Compound & Symmetry & Case & Theory & Mg off-site displacement Δr [Å] \\
\hline
rutile SnO2 & P42/mnm & Mg on Sn's site, charge -1, 1 unpaired electron & r2SCAN & 0.00 \\